Calculated properties

With transition-state theory on optB88-vdW//r2SCAN+rVV10, we obtain for HfCl4 adsorbed on a full inhibitor layer of ethanol (bound by EtOH → C2H5O* + ½ H2; 4.2 per nm²) on clean Pt(111) (1.67 nm² supercell) (remark: not checked against measurements; the reference layer relaxed to a lower form; with estimated vibrations) an activation energy for molecular desorption from the Arrhenius equation at 250 °C of 1.36 eV, a log10 of the molecular desorption rate constant in s⁻¹ at 150 °C of 1.0, a log10 of the molecular desorption rate constant in s⁻¹ at 250 °C of 4.1 and a log10 of the molecular desorption rate constant in s⁻¹ at 350 °C of 6.2.

With LAK on r2SCAN geometries, we obtain for an In atom (bonded to 5 O at 2.06 to 2.44 Å) in amorphous oxide with a metal composition of In:Ga:Zn = 1:2:1 (defect-free, melt-quenched sample 1) (remark: such values missed their lab check, which had only other elements; a learned potential made the glass) a ¹¹⁵In C_Q of -300 MHz.

With PBEsol on r2SCAN geometries, we obtain for 1/3[1-100](0001) slip in cadmium(II) sulfide (P63mc, hexagonal) (slip between the narrowly spaced planes (glide set), 3% out-of-plane compression, p–V-type work against that constant normal stress counted) (remark: not checked against measurements) an unstable stacking-fault energy, relaxed only along the normal of 740 mJ/m² and a generalized stacking fault energy (GSFE) at the end of the slip path, relaxed only normal to the fault plane of 14.6 mJ/m².

With PBEsol + Landauer transport, we obtain for Ti at the symmetric tilt GB in hcp Ru with boundary plane (11-21) and tilt axis [1-100] (substitutional (Ru replaced), solute loading 4.77 atoms per nm²) (remark: the same calculation in r2SCAN missed its lab check on pure metals' clean boundaries; may not be converged) a solute contribution to the specific grain boundary resistance of 0.24 fΩ m², a specific resistance (resistance × area) of 0.637 fΩ m², an electron reflection coefficient R (mean) of 49.9 % and a Landauer–Büttiker conductance per unit area of 0.7835 ×10¹⁵ S/m².

With HSE06 on r2SCAN+rVV10 geometries, we obtain for multilayer WSe2 with 4 layers in an AbA–CaC–BcB–CbC arrangement (stacking notation starts at the bottom, capitals mark anions) (remark: not checked against measurements) a theoretical band-gap energy of 1.66 eV.

With HSE, we obtain for a Mn-for-Ga substitution (MnGa) in indium gallium zinc oxide (P2/m, monoclinic) (Ga and Zn ordered in rows, charge 0, spin 2, about Cs symmetry, nucleus: In with 6 O at 2.15 to 2.27 Å, 3.66 Å from the atom with the most spin) (remark: the isotropic part lacks core polarization) a smallest-magnitude principal value of the ¹¹⁵In hyperfine tensor of 7.13 MHz, an intermediate-magnitude principal value of the ¹¹⁵In hyperfine tensor of 7.14 MHz and a largest-magnitude principal value of the ¹¹⁵In hyperfine tensor of 9.15 MHz.

Calculations on a Ga atom (bonded to 5 O; 3.83 Å from the defect) at interstitial H (charge -1; as a hydroxyl; nearest metals Ga at 2.4 Å, In at 2.4 Å, Ga at 2.6 Å, Ga at 2.7 Å and Ga at 3.3 Å) in amorphous oxide with a metal composition of In:Ga:Zn = 1:4:1 with r²SCAN (remark: such values missed their lab check; a learned potential made the glass; metals trap two of the electrons, and in HSE06 such forms are almost never as stable as charge +1; includes a lasting rearrangement of the glass) yield a ⁷¹Ga quadrupole coupling C_Q (eQV_zz/h) of 23.0 MHz and a η (EFG) of 0.49.

Calculations on perovskite SrTiO3 with 1 La for Sr and 1 Al for Ti in 4 formula units (lowest arrangement found, (110) film at 0% biaxial strain, space group P1, pseudocubic axes a ≤ b) with PBEsol on r2SCAN+rVV10 geometries (remark: not checked against measurements; for one orientation of the dopants; its symmetry isn't settled) yield a mean Born effective charge Z*_aa of O of -2.90 e, a mean Born effective charge Z*_bb of O of -2.97 e and a mean Z*_cc(O) of -2.98 e.

With r²SCAN, we obtain for a Zn atom (neighbours O at 1.90, 2.00, 2.02 and 2.05 Å; nearest metal Zn at 2.91 Å; 2.43 Å from the defect) at interstitial H (charge +1; as a hydroxyl; nearest metals Zn at 2.3 Å, Zn at 2.4 Å, Zn at 2.8 Å, In at 2.9 Å and Zn at 2.9 Å) in amorphous In-Ga-Zn oxide (In:Ga:Zn = 4:2:3) (remark: such values missed their lab check; a learned potential made the glass) a ⁶⁷Zn quadrupole coupling C_Q (eQV_zz/h) of 20.6 MHz and a η (EFG) of 0.54.

With RPBE on rescaled r2SCAN geometries, we obtain for cleavage through a sheet of interstitial H in the (100) plane of Mo (Im-3m) (20.14 H per nm² or 2 per primitive cell of the plane, neutral cell, cut between atomic planes 1.58 Å apart) (remark: not checked against measurements; may be of another magnetic state; may depend on the slab's thickness) a Griffith work of fracture after relaxation (both fracture surfaces together) of 3.19 J m⁻².

With DFT-LDA, we obtain for a 4-layer stack of MoSe2 in AbA BcB CaC BcB stacking (sites lettered from the bottom, anions in capitals) (remark: not checked against measurements; the LDA lacks long-range dispersion) an interlayer adhesion energy per interface of 12.91 meV/Å².

Calculations on SO2 on α-cristobalite SiO2(101) with 4.9 single silanols per nm² (not dissociated, surface concentration 0.61E14 cm-2) with r2SCAN+rVV10 yield a min. d(H···O), H-bond with surface O-H as the donor of 1.95 angstrom and a largest change in sulfur-oxygen bond length on adsorption of 0.007 angstrom.

With transition-state theory on PBE0-D3(BJ), we obtain for the gas-phase reaction VO(OiPr)3 → VO(OH)(OiPr)2 + propene (remark: not checked against measurements) a log10[k∞(200 °C)/s⁻¹] of -11.6, a log10[k∞(300 °C)/s⁻¹] of -7.0 and a log10[k∞(400 °C)/s⁻¹] of -3.8.

Calculations on the reaction O-H* + HfCpCl3 → O-Hf(C5H5)Cl2* + HCl (HfCpCl3 = trichloro(cyclopentadienyl)hafnium) on Mo native oxide, modeled as a-MoO3 with 4.1 OH/nm² (1.46 nm² supercell) with r2SCAN+rVV10 (remark: this method missed its lab check on barriers; one patch of a glass that a learned potential made) yield an activation barrier from the adsorbed state of 0.60 eV and an apparent activation energy relative to the separated reactants of -0.53 eV.

Calculations on vacancy-assisted Si migration in molybdenum mononitride (Pnma, orthorhombic) (on the Mo site, paired with a V_Mo, axes b < c < a) with PBEsol on r2SCAN geometries (remark: not checked against measurements; the perfect host can distort, which makes this less sure; a structure wasn't relaxed in its final electronic state; activation energies built on it missed their lab check) yield a migration energy along [010] of 3.37 eV, an upper-bound activation energy for migration in three dimensions of 3.68 eV and a peak energy of the highest impurity–vacancy exchange step, measured from the most strongly bound impurity–vacancy pair of 3.37 eV.

Calculations on the gas-phase dissociative ionization e⁻ + SiH3(vinyl) → SiH3 + C2H3⁺ + 2 e⁻ with r2SCAN-D4//ωB97X-D3(BJ) (remark: not checked against measurements) yield a thermodynamic threshold energy at 0 K of 12.51 eV.

Calculations on N on O's site next to interstitial H in monoclinic HfO2 (P21/c) (on the O site with 3 Hf neighbours at a mean 2.08 Å, net spin 1 μB at charge +1 and 0 μB at charge 0) with HISS (remark: one charge is never the lowest (negative U)) yield a configuration coordinate displacement ΔQ for the +1/0 transition of 2.99 amu^½ Å and a largest atom displacement on changing charge state, +1/0 of 0.24 angstrom.

With ωB97M-V//ωB97X-D3(BJ), we obtain for gas-phase GaBr2I fragmenting into GaBr2 and atomic iodine (remark: not checked against measurements) a D_0 of 2.74 eV.

With r2SCAN+rVV10, we obtain for the etch reaction LaF3(s) + CO(g) → LaF3(CO)(g) of LaF3 (bulk) (P-3c1) an overall reaction energy, normalised to the number of atoms removed of 4.25 eV.

With binary-encounter-Bethe (BEB) theory on Hartree-Fock orbitals with an ωB97M-V threshold, we obtain for gaseous PdH2 (name: palladium dihydride) (remark: not checked against measurements; Hartree-Fock's electronic state may differ from DFT's; a species has a lower, rearranged form) a total electron-impact ionization cross section Q_ion(10 eV) of 0.0690 Å², a total electron-impact ionization cross section Q_ion(12 eV) of 0.324 Å², a total electron-impact ionization cross section Q_ion(15 eV) of 1.03 Å², a total electron-impact ionization cross section Q_ion(20 eV) of 2.42 Å², a total electron-impact ionization cross section Q_ion(30 eV) of 4.22 Å² and a total electron-impact ionization cross section Q_ion(50 eV) of 5.60 Å².

With r2SCAN with HSE06 band edges, we obtain for an As-for-O substitution (AsO) in lead zirconate titanate 50/50 (R3m, rhombohedral) (occupying Wyckoff position 9b, surrounded by 1 zirconium, 1 titanium and 1 lead atoms at 2.19 Å on average) (remark: such peaks were too low in GaN; this method missed its lab check on levels) an emission peak energy for radiative electron capture in charge state 0 of 1.47 eV.

With ωB97M-V//ωB97X-D3(BJ), we obtain for the dissociation of NbF2Cl2⁻ into NbFCl2⁻ and F in the gas phase (remark: not checked against measurements; a ground state's spin is unsure) a D(0 K) of 5.80 eV.

With r²SCAN, we obtain for a Ga atom (bonded to 4 O; to 5 O without the defect; 2.28 Å from the defect) at an O vacancy holding one H (charge +1; as H on metal; the missing O was bonded to 2 In and 2 Ga; nearest metals In at 2.0 Å, Ga at 2.3 Å, In at 2.3 Å, Ga at 2.4 Å and In at 2.9 Å) in amorphous oxide with a metal composition of In:Ga:Zn = 3:2:1 (remark: such values missed their lab check; a learned potential made the glass) a ⁷¹Ga quadrupole coupling C_Q (eQV_zz/h) of -16.9 MHz and a η (EFG) of 0.83.

Calculations on a H interstitial neighboring a C-for-Si substitution (H_i–C_Si) in beta-trisilicon tetranitride (spin magnetic moments of 1 and 0 μB in charge states -2 and -3, respectively, metastable in charge state -2) with HSE (remark: one charge is never the lowest (negative U); such energies were too low in their lab check) yield an E_abs for electron photoemission to the conduction band from q = -3 (vertical) of 3.99 eV and a vertical emission energy for radiative hole capture at charge state -3 of 1.78 eV.

With r²SCAN, we obtain for a V_O filled by one H in amorphous In-Ga-O, In:Ga = 1:2 (Ga–H–In bridge in charge state +1, Ga–H 1.72 Å, H–In 2.01 Å, min. H···O separation 2.52 Å) (remark: a learned potential made the glass; this method's wavenumbers just missed their lab check) a maximum harmonic vibrational wavenumber of H of 1457 cm-1 and a net Bader charge of H of -0.50 e.

With rev-vdW-DF2, we obtain for the decomposition of CH2N* into CH2* and N* over Si/Ti-terminated TiSi2(131) in the C54 phase (lattice constants ordered a < b < c) (remark: not checked against measurements) a reaction energy E_rxn, non-interacting separate adsorbates of -0.56 eV.

Calculations on the gas-phase DEA reaction CHBr2 + e⁻ → CHBr⁻ + Br with r2SCAN-D4//ωB97X-D3(BJ) (remark: not checked against measurements) yield a thermodynamic threshold energy at 0 K of 1.63 eV.

Calculations on La- and F-doped o-Hf0.5Zr0.5O2 (Pca2₁), La on 6.25% of cation sites and F on 3.12% of anion sites (fully relaxed, one Hf15Zr15La2O62F2 SQS, lowest unconstrained polarization switching pathway found for 32 f.u.) with HSE06 on r2SCAN+rVV10 geometries (remark: not checked against measurements; the saddle is unconfirmed) yield a ferroelectric switching barrier of 42.0 meV per formula unit.

With r2SCAN with spin–orbit coupling + Boltzmann transport with a constant relaxation time, we obtain for HfPdSi (Pnma) (r2SCAN structure, axes b < a < c) (remark: the same calculation in r2SCAN missed its lab check on Hall coefficients for a constant mean free path; its Fermi surface is small, so slight doping could change this greatly; the mean Hall coefficient's sign depends on the scattering that is assumed) a 295 K ordinary Hall coeff. (low field, B along a, − for electrons, + for holes) of -126 ×10⁻¹⁰ m³/C, an ordinary R_H (B ∥ b, B → 0, 295 K) of 91.8 ×10⁻¹⁰ m³/C, a low-field ordinary Hall coefficient R_H at 295 K for B ∥ c of 3.90 ×10⁻¹⁰ m³/C and a directional mean of the ordinary Hall coefficient for ω_cτ ≪ 1 at 295 K (R_H < 0 for electrons) of -10.2 ×10⁻¹⁰ m³/C.

Calculations on the etch step (*Si)2(*SiF)SiF → (*Si)2SiF2 + *Si (F moving from its neighbour; once the site has reacted with 1 F2) on bare Si(100)-p(2×2) buckled-dimer surface (1.18 nm² surface cell) with r2SCAN+rVV10 yield an interatomic Si-F distance in the activated complex (bond made by the reaction) of 1.78 angstrom, a silicon-fluorine distance in the transition-state geometry, for the bond that breaks of 2.13 angstrom, a Si–Si distance at the saddle point, bond broken by the reaction of 2.37 angstrom and a lower-bound estimate of the imaginary harmonic frequency at the transition state of 179 cm-1.

Calculations on a Zn atom (bonded to 5 O at 1.95 to 2.16 Å) in amorphous In-Ga-Zn oxide (In:Ga:Zn = 1:3:2) (defect-free, quenched sample 1) with HSE06 on r2SCAN geometries (remark: such values missed their lab check; a learned potential made the glass) yield a ⁶⁷Zn quadrupole coupling C_Q (eQV_zz/h) of -14.3 MHz.

With r2SCAN+rVV10, we obtain for wurtzite Al0.67Sc0.33N with Y on 2.08% of the cation sites (stress-free, one quasi-random Al31Sc16YN48 cell) (remark: not checked against measurements) a cell parameter a of 3.277 angstrom and a lattice constant c of 5.001 angstrom.